Computed values

compound & system & method & remark & ¹⁷O quadrupole coupling C_Q (eQV_zz/h) [MHz] \\
\hline
low-density amorphous InGaZnO4 (5.24 g/cm³) & O atom (bonded to 1 In, 1 Ga and 1 Zn at 1.83 to 2.13 Å), quenched structure 6, no defects & LAK on r2SCAN geometries & such values missed their lab check; a learned potential made the glass & 4.93 \\